PBEsol gives V3C2N (Immm) (+1.5% biaxial strain in the (001) plane) (remark: without LO-TO splitting) a highest zone-center phonon frequency of 689 cm-1.
PET-MAD-S 1.6 (machine-learned potential) gives ZrAlZn (I4mm) (remark: without LO-TO splitting) a highest zone-center phonon frequency of 272 cm-1.